Simulation summary

CCSD(T)//PBE0-D3(BJ) run on the gas-phase reaction Fe(OAc)2 → Fe(OAc) + OAc (remark: not checked against measurements; a ground state's spin is unsure; the program warned about an electronic state) finished: bond strength as the dissociation enthalpy at T = 298 K = 485.0 kJ mol⁻¹
CCSD(T)//PBE0-D3(BJ) run on gas-phase reaction IrF → Ir + F (remark: not checked against measurements; spin-orbit coupling is treated only roughly; the program warned about an electronic state) finished: bond strength as the dissociation enthalpy at T = 298 K = 356.3 kJ mol⁻¹
CCSD(T)//PBE0-D3(BJ) run on gas-phase reaction La(OAc)3 → La(OAc)2 + OAc (remark: not checked against measurements; the program warned about an electronic state) finished: bond strength as the dissociation enthalpy at T = 298 K = 584.6 kJ mol⁻¹
CCSD(T)//PBE0-D3(BJ) run on the gas-phase reaction Ti(NMe2)3(OAc) → Ti(NMe2)3 + OAc (remark: not checked against measurements; the program warned about an electronic state) finished: bond strength as the dissociation enthalpy at T = 298 K = 507.0 kJ mol⁻¹
CCSD(T)//PBE0-D3(BJ) run on gas-phase reaction Ca(OAc)2 → Ca(OAc) + OAc (remark: not checked against measurements; the program warned about an electronic state) finished: bond strength as the dissociation enthalpy at T = 298 K = 555.8 kJ mol⁻¹